Computed values

When an atom of chlorine bound to the aluminum-terminated (100) face of RuAl already covered with 5.6 CH₃ units per square nanometer (surface cell area 1.07 nm²) is calculated with rev-vdW-DF2, the shortest bond from adsorbate Cl to surface Al is 2.43 Å.

We ran rev-vdW-DF2 on Cl atom adsorbed on the clean Al(111) surface (areal density of adsorbates: 0.91 nm⁻²) and found that its shortest bond from adsorbate Cl to surface Al is 2.19 Å.

We ran rev-vdW-DF2 on CH₃Cl adsorbed on the Al-terminated Al₃Ta(110) surface and found that its shortest bond from adsorbate Cl to surface Al is 2.76 Å, its longest C-H bond length within the adsorbate is 1.10 Å and its C-Cl bond length within the adsorbate is 1.81 Å.

When CH₃Cl* on Al-terminated θ-CuAl₂(001) is calculated with rev-vdW-DF2, the shortest bond from adsorbate Cl to surface Al is 2.80 Å, the longest C-H bond length within the adsorbate is 1.10 Å and the C-Cl bond length within the adsorbate is 1.81 Å.

We ran r2SCAN+rVV10 on atomic Cl adsorbed on amorphous Al2O3 with 7.2 F per nm² (areal density of adsorbates: 0.90 nm⁻²) (remark: one small patch, and a learned potential made the glass; the surface is metastable, as it has a lower form; a bond of the surface opens) and found that its shortest bond from adsorbate Cl to surface Al is 2.09 Å.

We ran rev-vdW-DF2 on atomic Cl adsorbed on Al/Sc-terminated Al3Sc(111) precovered with 8.6 Cl per nm² (surface cell area 1.16 nm²) and found that its shortest bond from adsorbate Cl to surface Al is 2.28 Å and its shortest bond from adsorbate Cl to surface Sc is 2.59 Å.

We ran r2SCAN+rVV10 on SiCl₄ on an AlN(0001) slab with 75% as many F as top Al atoms (undissociated, 1.00 molecules/nm²) (remark: the slab has an unscreened polarization field; at best metastable, as a reacted form is lower in r2SCAN+rVV10; a bond of the surface opens) and found that its shortest bond from adsorbate Cl to surface Al is 2.33 Å, its shortest bond from adsorbate Si to surface F is 1.67 Å and its largest change in Si-Cl bond length on adsorption is 0.315 Å.

When Al(CH₃)₂ClF adsorbed on Al-terminated γ-TiAl(110) is calculated with rev-vdW-DF2, the shortest bond from adsorbate Cl to surface Al is 2.42 Å, the shortest bond from adsorbate F to surface Al is 1.85 Å, the longest Al-C bond length within the adsorbate is 1.96 Å, the Al-Cl bond length within the adsorbate is 2.32 Å and the Al-F bond length within the adsorbate is 1.82 Å.